HSE06 ΔSCF on r2SCAN+rVV10 geometries gives a surface Hf atom (bonded to 5 O and N, and to F of the adsorbate; 1.1 Å below the adsorbate-free surface's top heavy atom) beside reacted XeF2 (split into Xe (with no bond to the surface) and 2 × F (on Hf)) on aminated monoclinic HfO2(001), with 3.8 bridging NH2 and 3.8 bridging OH per nm² (coverage 0.95 per nm²) (remark: its lab check passed, but had no case like this; the surface is metastable, as it has a lower form; its calibration, in a metal, may not carry over; other products may be lower; less sure for a transition metal in a compound) a Hf 4f7/2 binding energy (referenced to the vacuum level of the adsorbate-free surface, calibrated to one measured line) of 20.59 eV.